Simulation summary

the sublimation Al2(C4H10NO)2(Me)4(s) → Al2(C4H10NO)2(Me)4(g) (C4H10NO has SMILES CNCCC[O-]), molecular crystal, space group P21/c, 2 formula units per primitive cell by r2SCAN+rVV10//rev-vdW-DF2 (remark: the same calculation in rev-vdW-DF2 missed its lab check on differences between like compounds) → ΔE_sub (static, no vibrations) 140.6 kJ mol⁻¹, molar enthalpy of sublimation at T = 298 K 134.9 kJ mol⁻¹
sublimation Ti2(OiPr)4Cl4(s) → Ti2(OiPr)4Cl4(g), molecular crystal in the P21/c structure, primitive cell of 2 formula units by rev-vdW-DF2 (remark: this method missed its lab check on differences between like compounds; this functional's sublimation energies depend on the pseudopotentials) → ΔE_sub (static, no vibrations) 140.8 kJ mol⁻¹, molar enthalpy of sublimation at T = 298 K 136.8 kJ mol⁻¹, static sublimation energy without molecular relaxation 143.8 kJ mol⁻¹, molecular relaxation energy (gas-phase minimum minus isolated molecule at its crystal geometry) -3.0 kJ mol⁻¹
solid Co(C6H10)(C5H5) (C6H10 has SMILES C=C(C)C(=C)C), molecular crystal, space group P21/c, 4 formula units per primitive cell by rev-vdW-DF2 (remark: this method missed its lab check on differences between like compounds; this functional's sublimation energies depend on the pseudopotentials) → ΔE_sub (static, no vibrations) 88.8 kJ mol⁻¹, molar enthalpy of sublimation at T = 298 K 82.7 kJ mol⁻¹, static sublimation energy without molecular relaxation 90.1 kJ mol⁻¹, molecular relaxation energy (gas-phase minimum minus isolated molecule at its crystal geometry) -1.3 kJ mol⁻¹
solid Zn(C9H16NO)2 (C9H16NO has SMILES CCCCN=C(C)C=C(C)[O-]), molecular crystal in the P-1 structure, primitive cell of 2 formula units by rev-vdW-DF2 (remark: this method missed its lab check on differences between like compounds; this functional's sublimation energies depend on the pseudopotentials) → ΔE_sub (static, no vibrations) 149.2 kJ mol⁻¹, molar enthalpy of sublimation at T = 298 K 145.1 kJ mol⁻¹, static sublimation energy without molecular relaxation 161.5 kJ mol⁻¹, molecular relaxation energy (gas-phase minimum minus isolated molecule at its crystal geometry) -12.3 kJ mol⁻¹